LiNiMn2F7 in P-1
functional: r2SCAN+U
average volume per atom: 11.6 Å³/atom

ZrBeB in P-6m2
functional: r²SCAN
compression modulus: 177 GPa

SrCl3 in R-3m
functional: PBE
formation energy from the elements: -1.56 eV per atom

Ho3Mg3RhAu2 in P-62m
functional: r²SCAN
D_calc: 9.08 g/cm³
signed distance to the hull of all other phases (positive above): 25 meV per atom
electronic density of states at the Fermi level N(EF): 0.89 per eV per atom